Computed values

WMoSe2S2 [P-6m2, no. 187]
functional: r²SCAN+rVV10
net magnetization: 0.0 μ_B/atom